Calculated properties

Formula  Functional  Result
pseudomorphic Pd on Ir(111)  r²SCAN+rVV10  film strain from lattice mismatch, own FCC (111) reference (+ = tensile, − = compressive) -1.5 %
Zn lattice-matched in-plane to an Ir(110) substrate  r²SCAN+rVV10  epitaxial strain relative to fcc (110) at the same volume per atom (positive = tensile) -0.3 %
pseudomorphic Ru/fcc-Co(111)  r²SCAN+rVV10  equibiaxial mismatch strain εxx = εyy relative to the film's own hcp (0001) (tensile > 0) -8.1 %
Co lattice-matched in-plane to an Cu(100) substrate  r²SCAN+rVV10  epitaxial strain relative to fcc (100) at the same volume per atom (positive = tensile) 2.3 %